Simulation summary

| Formula | System | Functional | Remark | Result |
|---|---|---|---|---|
| elementary step Mo(C₆H₆)₂* → Mo(C₆H₆)* + C₆H₆* over Mo(110) in the presence of 4.6 preadsorbed NH species per nm² | 1.75 nm² cell | rev-vdW-DF2 | the saddle is mainly another motion than the bond's breaking | breaking Mo-C bond distance at the TS 2.19 Å; TS imaginary mode frequency with a frozen slab (absolute value) 55 cm⁻¹; Q_ads^TS (Bader, net) -0.94 e; ZPE difference between transition state and initial state -0.05 eV |
| reaction Mo((CH3)3CN)* → Mo* + (CH3)3CN* on Mo/Si-terminated tetragonal MoSi2(110) | - | rev-vdW-DF2 | the saddle is mainly another motion than the bond's breaking | breaking Mo-C bond distance at the TS 3.13 Å; TS imaginary mode frequency with a frozen slab (absolute value) 11 cm⁻¹; Q_ads^TS (Bader, net) -1.35 e; ZPE difference between transition state and initial state 0.00 eV |
| reaction Mo((CH3)3CNH2)N* → MoN* + (CH3)3CNH2* on Mo/N-terminated β-Mo2N(001) | - | rev-vdW-DF2 | the saddle has no imaginary mode on a rigid slab; an earlier saddle may be higher; the saddle is mainly another motion than the bond's breaking | breaking Mo-C bond distance at the TS 2.60 Å; Q_ads^TS (Bader, net) -0.41 e; ZPE difference between transition state and initial state -0.05 eV |